DFT results

## LaCu3Mn4O11 (Cm)
r2SCAN results
volume: 10.4 Å³/atom

## triclinic ClO2 (P-1, No. 2)
r2SCAN+D4 results
magnetic moment: 0.00 μB/atom

## CaYMoO4 (P4122)
r2SCAN+U results
density: 4.69 g/cm³
energy above competing phases: 40 meV/atom

## monoclinic PbLi2Rb2O4 (C2/m, No. 12)
r2SCAN results
energy to give off O2: 2.64 eV per molecule
mass that the first step gives off as O2: 2.3 %

## tetragonal Mg3B2N4 (P42/mcm, No. 132)
r2SCAN results
density: 1.88 g/cm³
energy above competing phases: 142 meV/atom
cohesive energy: 5.06 eV/atom

## cubic Be2V (Fd-3m, No. 227)
r2SCAN results
density: 3.97 g/cm³
cohesive energy: 4.33 eV/atom
states at Fermi level: 0.41 per eV per atom
expt.: Be2V (P63/mmc): density = 3.834 g/cm³ (X-ray density)

## tetragonal Ca2BrClF2 (P4mm, No. 99)
r2SCAN+rVV10 results
volume: 18.2 Å³/atom

## cubic CoNi3O4 (Pm-3m, No. 221)
r2SCAN+U+rVV10 results
largest atomic moment: 2.57 μB
magnetisation: 0.00 T
lead of parallel spins over the best other order: -101 meV per magnetic atom